Calculated properties

| Formula | Symmetry | System | Theory | Remark | Result |
|---|---|---|---|---|---|
| MgTi35 | P-6m2 | ISPIN = 1 | r2SCAN meta-GGA | - | theoretical density 4.51 g/cc; E_coh 4.57 eV/atom; total DOS at the Fermi energy 0.82 per eV per atom |
| cadmium orthoborate | P-1 | - | r2SCAN+rVV10 | - | bulk modulus B 116 GPa |
| CaNb2O4 | Pbcm | (010) facet | r2SCAN+rVV10 | - | semilocal EA 0.58 eV; VBM depth below vacuum (semi-local functional) 2.08 eV |
| MgB12C2 | Imma | (101) facet | band alignment in G0W0 (on r2SCAN's bands) | about 0.6 eV less on a face of like energy | G0W0 ionization potential of the most stable surface 6.77 eV; G0W0 electron affinity of the most stable surface 3.60 eV |
| CaVSiO5 | P21/c | neutral O vacancy, O-rich | r2SCAN+U | - | energy of formation 3.63 eV |
| Mn5Co6Ge | P-3m1 | - | r2SCAN meta-GGA | - | largest site-resolved magnetic moment 3.08 μ_B; spontaneous magnetization 1.78 T; unsigned degree of spin polarisation at E_F 99 %; magnetic energy difference ΔE = E_other − E_FM (lowest-energy other order) 11 meV per magnetic atom |
| Li2Pb2S3 | C2/m | - | r2SCAN+rVV10 | - | rigidity modulus 20 GPa; modulus of elasticity 50 GPa |
| Hf2Nb2C3 | C2/m | (201) facet | r2SCAN meta-GGA | - | E_surf 2.48 J m⁻² |
| Mn3FeGe2 | Amm2 | - | r2SCAN meta-GGA | - | rigidity modulus 52 GPa; modulus of elasticity 133 GPa |
| 2H-cuprous chromite | - | - | r2SCAN+U | - | rigidity modulus 57 GPa; modulus of elasticity 155 GPa |
| β-tantalum oxynitride | P21/c | - | r2SCAN meta-GGA | - | rigidity modulus 142 GPa; modulus of elasticity 366 GPa |
| Bi4ZnO9 | P2/c | neutral missing O atom, O-rich limit | r2SCAN meta-GGA | - | energy of formation 0.76 eV |
| As2Se6S | C2/m | (401) facet | r2SCAN+D4 | - | E_surf 0.08 J m⁻² |
| Ca4CuGa3 | Pmm2 | - | r2SCANh | - | volume 25.7 A^3/atom |
| Ag12Zn11In12WSe36 | Cm | - | r2SCAN+rVV10 | - | formation energy -0.53 eV/atom |
| HoPtIn | P-62m | (30-32) facet | r2SCAN meta-GGA | - | E_surf 1.24 J m⁻² |
| Na2CuAlP2 | Ibam | - | r2SCAN+rVV10 | - | theoretical density 3.09 g/cc; energy above the convex hull of competing phases -24 meV atom⁻¹; E_coh 3.44 eV/atom |
| Cs2AgSbCl6 double perovskite | Fm-3m | (331) surface | r2SCAN+rVV10 | perhaps lowered by a distortion | E_surf 0.31 J m⁻² |
| Ta8Nb3W2 | P-1 | (103) facet | r2SCAN meta-GGA | - | E_vac − E_F 4.77 eV |
| Sm2Cd3Sn3 | Pmmm | - | r2SCAN+rVV10 | 4f moments left out | net spin moment 0.00 μ_B/atom |
| ScAl3N4 | Amm2 | - | r2SCAN+rVV10 | - | theoretical band gap E_g 3.35 eV |
| Te7O6F30 | R-3 | Te-site P | the study of a defect (r2SCAN+rVV10, against HSE06's band edges) | - | formation energy of the defect with the Fermi level at mid-gap, under growth conditions that favour it 2.96 eV |
| SrGe2 | Pnma | - | r2SCAN+rVV10 | - | net spin moment 0.00 μ_B/atom |
| Sc2GeTe4 | C2/m | - | r2SCAN meta-GGA | - | formation energy -1.00 eV/atom |